Computed values

At the GFN1-xTB (tight binding) level, MoW$_3$S$_2$Se$_6$ (#156) (remark: doubtful: it relaxed to a cell whose proportions differ from the given one's by over 8%) shows a volume of 18.5 Å³/atom.

According to PBE, SiSn (I-4m2) has a volume of 22.4 Å³/atom.

At the PBEsol level, ZrHfSi$_2$O$_8$ (#82) (uniaxially strained by -2% along [001]) shows a volume of 9.6 Å³/atom.

At the PET-OMat-S (machine-learned potential) level, Al$_3$CuAg (#10) shows a volume of 16.5 Å³/atom.